Calculated properties

Crystal & Symmetry & System & Functional & Remark & Result & measured \\
\hline
Au3TaSSe3 & No. 160 & - & DFT-HSE06 & - & calculated lowest direct bandgap 1.837 eV; directional harmonic mean hole mass ⟨1/mh*⟩⁻¹ 0.454 m_e & - \\
BaAu2 & P6/mmm & on the lattice of BaCu2 & DFT-HSE06 & without LO-TO splitting & ω_max(Γ) 178 cm-1 & - \\
Cu3SbTe4 & No. 215 & - & optPBE-vdW & - & formation energy -0.05 eV/atom & - \\
zirconium disulfide & No. 166 & +3% biaxial strain in (0001), no Poisson relaxation & r2SCAN0 & - & calculated bandgap 2.68 eV & unstrained ZrS2 (C6, P-3m1): band gap = 1.68 eV (indirect) \\
HfAu4 & No. 87 & - & DFT-HSE06 & - & softest optical mode frequency at q = 0 (negative if unstable) 75.85 cm-1 & - \\
TlSbTeO6 & No. 149 & - & MACE-MPA-0 (machine-learned potential) & without LO-TO splitting & ω_max(Γ) 652 cm-1 & - \\
ordered P2Se0.5S0.5 & No. 2 & - & rVV10 & - & formation energy -0.03 eV/atom & - \\
K2TeBr4I2 & No. 87 & - & DFT-PBEsol & - & K0 11 GPa & - \\
TaIrAuNi & No. 119 & - & DFT-HSE06 & - & softest optical mode frequency at q = 0 (negative if unstable) 98.03 cm-1 & - \\
Sr3TaN3 & No. 63 & - & DFT-HSE06 & - & calculated bandgap 1.69 eV & - \\
CdZn2STe2 & No. 21 & - & DFT-HSE06 & without LO-TO splitting & ω_max(Γ) 250 cm-1 & - \\
LiZn2AlSe4 & No. 82 & - & DD-RSH-CAM & - & calculated lowest direct bandgap 3.643 eV & - \\
MgRuGa & No. 47 & +2.4% (100) biaxial strain & optB88-vdW & - & density of electronic states g(E) within roughly 0.2 eV on either side of the Fermi level 0.684 states/eV per atom; mean magnitude of the group velocity on the Fermi surface 4.091 10⁵ m/s; elastic strain energy 8.286 meV/atom; mean biaxial stress (tension positive) 2.870 GPa & - \\
SrTe & P63/mmc & +1.2% uniaxial strain along [11-20] & G0W0+BSE & - & refractive index at 589 nm including excitonic effects 2.550 & unstrained SrTe (Fm-3m): refractive index = 2.367 (at 656 nm) \\
LaRhP & No. 109 & - & DFT-r2SCAN & - & bulk resistivity at room temperature 72.7 μΩ-cm & - \\
CaMg2Ga4 & No. 139 & - & PET-MAD-S 1.6 (machine-learned potential) & without LO-TO splitting & ω_max(Γ) 335 cm-1 & - \\
Mg2CoSn & No. 194 & +1% strain applied along the [11-20] axis & DFT-HSE06 & - & softest optical mode frequency at q = 0 (negative if unstable) 84.01 cm-1 & - \\
ZnTe & P6422 & -1.2% biaxial strain in the (11-20) plane & DFT (LDA) & - & elastic strain energy 2.499 meV/atom; mean biaxial stress (tension positive) -1.388 GPa & - \\
PtNi2Si4 & No. 166 & under 9 GPa & DFT-HSE06 & - & average volume per atom 12.9 Å^3/atom & - \\
ZrSiN2O & No. 9 & - & mBJ & - & calculated lowest direct bandgap 4.202 eV & - \\
lanthanum digermanide & No. 166 & - & DFT-HSE06 & - & calculated bandgap 0.00 eV & LaGe2 (phase not stated): band gap = 0 eV (a metal, no gap) \\
tin selenide & No. 42 & under 2 GPa & r2SCAN+rVV10 & without LO-TO splitting & ω_max(Γ) 165 cm-1 & - \\
VBiO5 & No. 15 & - & DFT-HSE06 & - & mass density 5.128 g/cm³; mean nearest-neighbour distance 1.788 Å; a-axis lattice constant 7.342 Å; unit-cell edge length b 8.841 Å; unit cell dimension c 7.482 Å; conventional unit cell angle β 115.0 ° & - \\
alpha-quartz silica & No. 154 & -2% (0001) biaxial strain & SCAN+rVV10 & - & elastic strain energy 3.712 meV/atom; mean biaxial stress (tension positive) -2.117 GPa & - \\